Formula	Symmetry	Case	Method	Remark	Result
amorphous Ga-Zn oxide (Ga:Zn = 1:2)	-	O atom (bonded to 2 Ga and 2 Zn; 3.73 Å from the defect) at an O vacancy (charge +2; the missing O was bonded to 4 Zn; nearest metals Zn at 2.2 Å, Zn at 2.6 Å, Zn at 2.8 Å, Ga at 3.1 Å and Zn at 3.3 Å)	LAK on r2SCAN geometries	such values missed their lab check; a learned potential made the glass; includes a lasting rearrangement of the glass	¹⁷O QCC (C_Q) 1.97 MHz
2H-molybdenum(IV) selenide	P63/mmc, #194	Sr_Mo	HSE06	a further charge may be stable; a charge may not be stable	lowest thermodynamically stable charge state -2 e
CH3C(C)CH* dissociation into CH3CCH* and C* on the Al/Ru-terminated RuAl(110) surface	-	-	harmonic transition-state theory on optB88-vdW//rev-vdW-DF2	the same calculation in rev-vdW-DF2 missed its lab check on barriers	log10(kf/s⁻¹) at 200 °C 4.1; log10(kf/s⁻¹) at 300 °C 5.7; log10(kf/s⁻¹) at 400 °C 6.8; base-10 logarithm of the per-site reverse rate constant in s⁻¹ at 300 °C and unit coverages -0.1
hydroxylated monoclinic ZrO2(-111), with 2.3 terminal OH, 2.3 bridging OH and 2.3 H2O per nm²	-	surface O atom (bonded to Zr, and to Si of the adsorbate; accepting an H bond from O; 0.3 Å below the adsorbate-free surface's top heavy atom) beside the adsorbed product of the step O-H* + SiH3(NiPr2) → O-SiH3* + HNiPr2, coverage 0.75 per nm²	r2SCAN ΔSCF on r2SCAN+rVV10 geometries	its lab check passed, but had no case like this; the product may have lower forms	EB(O 1s) (adsorbate-free surface E_vac = 0, calibrated to one experimental line) 535.52 eV; EB(O 1s) − EB(substrate O 1s) 1.02 eV; initial-state term of ΔEB(O 1s) relative to the substrate line 0.12 eV; relaxation contribution to the O 1s chemical shift with respect to the substrate peak 0.90 eV
amorphous gallium-zinc oxide (2:1 Ga:Zn)	-	O atom (of those within 4 Å) whose 1s level changes most at an O vacancy (charge 0)	HSE06 ΔSCF on r2SCAN geometries	not checked against measurements; a learned potential made the glass; some sites include a lasting rearrangement of the glass	average O 1s BE shift for the 3 sites with 1 Ga and 3 Zn nearest neighbors (vs. the O mean in the defect-free film) 0.08 eV
monoclinic HfO2(001) between TaN(001) electrodes	-	O atom (bonded to 2 Hf at 1.89 to 2.12 Å and 1 Ta at 2.22 Å; 3.1 Å from the defect's centre; 2.0 Å into the monoclinic HfO2(001) from the electrode's outer plane) at Cl on O's site (2.2 Å into the monoclinic HfO2(001) from the electrode's outer plane) in a stack	r²SCAN	one small model of the interface; the stack has a lower, rebuilt form	ground-state Bader charge of O -1.30 e; number of screening electrons drawn onto the core-hole atom in states within roughly 1 eV of the Fermi energy 0.01
cubic diindium trioxide	-	Zn_In, on In bonded to 6 O at 2.19 Å on average, magnetization 1 μB per cell at charge 0 and 0 μB per cell at charge -1, not the lowest-energy form at charge 0	HISS	the same atoms are lower as another defect; the carrier changes its orbital on the way; the host also self-traps holes; such barriers missed their lab check, and real ones can be far lower	hole capture barrier from Marcus theory (initial charge state -1) 0.00 eV
reaction Co(CH3C(O)CC(CH3)O)(acac)2* → Co(acac)2* + CH3C(O)CC(CH3)O* on Co/Si-terminated CoSi2(110)	-	acac: acetylacetonate	RPBE//rev-vdW-DF2	the barrier may be too low, as DFT didn't follow the whole path; the saddle is mainly another motion than the bond's breaking; the top lies below the separated reactants or products	Ea from the adsorbed reactant -0.03 eV